| formula | space group | functional | density of states within about 0.4 eV of the Fermi level [states/eV per atom] |
|---|---|---|---|
| K₃ZrTa₂O₉ | P-3m1, trigonal | mBEEF | 0.416 |